[r2SCAN] Na2CuInF8 (P-1): nearest neighbours (Cu–F) = 1.76 Å, nearest neighbours (In–F) = 2.03 Å, nearest neighbours (Na–F) = 2.24 Å
[r2SCAN] AcZrSbO6 (P-31c): nearest neighbours (Sb–O) = 1.99 Å, nearest neighbours (Zr–O) = 2.10 Å, nearest neighbours (Ac–O) = 2.56 Å
[r2SCAN] Pb3CdF8 (Pm-3m): nearest neighbours (Cd–F) = 2.39 Å, nearest neighbours (Pb–F) = 2.54 Å
[r2SCAN] Fe2Ni5Pt5 (C2/m): nearest neighbours (Fe–Ni) = 2.52 Å, nearest neighbours (Fe–Pt) = 2.55 Å, nearest neighbours (Ni–Ni) = 2.59 Å, nearest neighbours (Ni–Pt) = 2.60 Å
[r²SCAN+rVV10] Ca3GeBr2 (Immm): nearest neighbours (Ca–Ge) = 2.88 Å, nearest neighbours (Ca–Br) = 2.99 Å
[r²SCAN+rVV10] WTe4Cl (P-1): nearest neighbours (Te–Te) = 2.68 Å, nearest neighbours (W–Te) = 2.73 Å, nearest neighbours (Te–Cl) = 2.77 Å
[r2SCAN] NiPd4Ag (P4/mmm): nearest neighbours (Ni–Pd) = 2.57 Å, nearest neighbours (Ag–Ag) = 2.77 Å, nearest neighbours (Pd–Pd) = 2.77 Å
[r2SCAN] TiMnSi (P-62m): nearest neighbours (Mn–Si) = 2.40 Å, nearest neighbours (Ti–Si) = 2.64 Å
[r2SCAN] Nb2GeC MAX phase (P63/mmc): nearest neighbours (Nb–C) = 2.21 Å, nearest neighbours (Nb–Ge) = 2.71 Å
[r2SCAN] Cr4Mn (C2/m): nearest neighbours (Cr–Cr) = 2.57 Å, nearest neighbours (Mn–Mn) = 2.60 Å
[r2SCAN] Zr2As2SeS (Imm2): nearest neighbours (As–As) = 2.46 Å, nearest neighbours (Zr–S) = 2.64 Å, nearest neighbours (Zr–Se) = 2.70 Å
[r2SCAN] Sc10Ge6C (P-31m): nearest neighbours (Sc–C) = 2.28 Å, nearest neighbours (Sc–Ge) = 2.76 Å
[r²SCAN+U] TbYCr2O8 (F222): nearest neighbours (Cr–O) = 1.69 Å, nearest neighbours (Tb–O) = 2.31 Å, nearest neighbours (Y–O) = 2.31 Å
[r2SCAN] SrPdV2O8 (P-3m1): nearest neighbours (V–O) = 1.63 Å, nearest neighbours (Pd–O) = 1.96 Å, nearest neighbours (Sr–O) = 2.61 Å
[r²SCAN+rVV10] C10H6Br2Cl2CuI2N2 (C2/c): nearest neighbours (Cu–Cl) = 2.26 Å
[r2SCAN] Y2S3 (P21/m): nearest neighbours (Y–S) = 2.66 Å